crystal	space group	system	functional	remark	work function [eV]
GaIr$_2$Ti	#139	(100) facet, 4.1 Å thick layer	PBEsol	-	4.27
Fe$_4$LuGe$_2$	#136	(100) facet, 3.5 Å thick layer	HSE12	doubtful	4.40
Pd$_2$Co	#139	(001) facet, 5.5 Å thick layer	PBEsol	-	4.89
SnMgP	#129	(100) facet, 17.5 Å thick layer	HSE06	doubtful	3.88
Sn$_2$InAg	#123	(110) facet, 4.7 Å thick layer	r2SCAN	-	4.51
Ba2SnBi2	P4/mbm	(100) surface, 21.0 Å film	r2SCAN	-	2.93
CrWNb$_2$C$_2$	#99	(110) facet, 11.1 Å thick layer	BLYP	-	3.90
Sc3RuAg2	P4/mmm	(110) surface, 6.9 Å film	r2SCAN	-	3.70
Cu$_3$Ni$_2$Pt	#166	(0001) facet, 6.3 Å thick layer	PBEsol	-	5.18
Ga$_2$Au$_2$HfBa	#187	(11$\bar{2}$0) facet, 4.4 Å thick layer	r2SCAN	-	3.50
ZnV$_2$N	#194	(10$\bar{1}$0) facet, 12.4 Å thick layer	HSE06	-	4.09
alpha-IrV	-	(100) facet, 11.5 Å thick layer	PBEsol	-	4.68
TaPd	P4/mmm	(110) surface, 3.9 Å film	PBEsol	-	4.26
Sc$_3$As$_2$S	#71	(010) facet, 10.7 Å thick layer	mBEEF	-	3.52
U2Ni2In	P4/mbm	(100) surface, 7.4 Å film	r2SCAN	doubtful: the cell isn't fully relaxed	3.03
Ba2SrAg	Pnma	(100) surface, 12.7 Å film	mBEEF	-	2.46
TiHf$_3$S$_4$Se$_4$	-	niobium substitutional on hafnium ($\mathrm{Nb_{Hf}}$) (site 2 of 3) in a sheet, substitution level 1/9	r2SCAN+D3(BJ)	-	5.38
Ni$_2$PtCo$_3$	-	slab model of the (100) surface, roughly 11 angstroms thick, using the ordered phase's crystallographic axes	HSE06	-	4.19
Y4CoAg	C2/c	(100) surface, 12.2 Å film	HISS	-	2.82
Pd$_4$SrSi$_2$	#136	(001) facet, 3.8 Å thick layer	HSE12s	-	3.64
Y2Al	Pnma	(010) surface, 10.1 Å film	r2SCAN	-	3.52
NiPt$_2$Co$_2$Fe$_5$	#99	(110) facet, 7.6 Å thick layer	r2SCAN+rVV10	-	4.92
CuSbSe	#31	(100) facet, 9.6 Å thick layer	PBEsol	-	4.65
InHf$_2$C	#160	(11$\bar{2}$0) facet, 6.6 Å thick layer	HSE06	-	3.49
TiAlNb2C4	C2/m	(010) surface, 6.2 Å film	r2SCAN+SOC	-	3.82
AuMgSr$_2$	-	slab model of the (110) surface, approximately 8 Å thick, indexed in the ordered unit cell, with Cu on the outermost Au sites	r2SCAN	-	2.52
Ir2Sn3	C2/c	(100) surface, 9.9 Å film	PBEsol	-	4.30
Ga$_4$In$_2$Te$_3$S$_3$	-	bismuth substitutional on tellurium ($\mathrm{Bi_{Te}}$) (next to 3 Ga) in a sheet, substitution level 1/9	PBEsol	doubtful	5.32
IrCo2NiGa4	R-3m	(10-10) surface, 3.6 Å film	vdW-DF-C09	doubtful	4.24
MoGeSi	#129	(100) facet, 8.5 Å thick layer	PBEsol	-	4.75
ZnYMg	#189	(10$\bar{1}$0) facet, 6.4 Å thick layer	vdW-DF3-opt2	-	3.32
Hf$_2$ScSi$_2$	#127	(100) facet, 7.0 Å thick layer	HSE06	-	3.61